Compound & Method & Remark & Result \\
\hline
R3m BaTiO3(11-20) on Fd-3m Gd2Ti2O7(110) & r²SCAN+rVV10 & - & ideal work of separation 1.33 J/m^2; closest atomic contact across the interface 1.81 Å; interfacial dipole 0.31 eV \\
Ag(111) on BaF2(111) (fluorite structure) & r²SCAN+rVV10 & this method failed a lab check: a work of adhesion's change between two substrates & ideal work of separation 0.43 J/m^2; W_adh (upper limit 2 × metal surface energy) 0.43 J/m^2; Young contact angle θY 131 ° \\